{"formula": "Zr₅TaAu₂", "sg": "P4̄m2, #115", "xc": "HSE06", "single-crystal elastic constant C33 [GPa]": 282.1, "single-crystal elastic constant C44 [GPa]": 62.46, "VRH Poisson's ratio": 0.270, "polycrystalline longitudinal sound velocity [km/s]": 4.747, "transverse acoustic velocity v_T in polycrystalline form [km/s]": 2.666, "Debye temperature from elastic constants [K]": 324.4}
{"formula": "Ba₂HfS₄", "sg": "I4/mmm, #139", "xc": "PBEsol", "single-crystal elastic constant C33 [GPa]": 121.7, "single-crystal elastic constant C44 [GPa]": 22.81, "VRH Poisson's ratio": 0.282, "polycrystalline longitudinal sound velocity [km/s]": 4.540, "transverse acoustic velocity v_T in polycrystalline form [km/s]": 2.502, "Debye temperature from elastic constants [K]": 278.2}
{"formula": "ZnNiP", "sg": "I4/mmm, #139", "xc": "PBEsol", "single-crystal elastic constant C33 [GPa]": 299.7, "single-crystal elastic constant C44 [GPa]": 60.98, "Drude plasma energy ħω_p averaged over directions [eV]": 4.376, "Drude plasma frequency for light polarized in the basal plane [eV]": 4.974, "c-axis Drude plasma frequency [eV]": 2.822, "ρ_0λ averaged over transport directions [10⁻¹⁶ Ω m²]": 16.56}
{"formula": "La₄Ag₃Zn", "sg": "P4/mmm, #123", "xc": "PBEsol", "single-crystal elastic constant C33 [GPa]": 61.73, "single-crystal elastic constant C44 [GPa]": 26.00, "VRH Poisson's ratio": 0.367, "polycrystalline longitudinal sound velocity [km/s]": 3.216, "transverse acoustic velocity v_T in polycrystalline form [km/s]": 1.476, "Debye temperature from elastic constants [K]": 166.9}